Computed values

At the RPBE on r2SCAN geometries level, dissolved Zn in MoP in P-6m2 (rich limits set by the pure elements or spontaneous vacancies, ignoring other compounds) (remark: the same calculation in r2SCAN missed its lab check; this route is in doubt) shows an equilibrium activation energy for diffusion by the Mo vacancy mechanism, relative to its most stable site (Mo-rich limit) of 7.40 eV and an equilibrium activation energy Q for diffusion via Mo vacancies in the P-rich limit, measured from its lowest-energy site of 4.24 eV.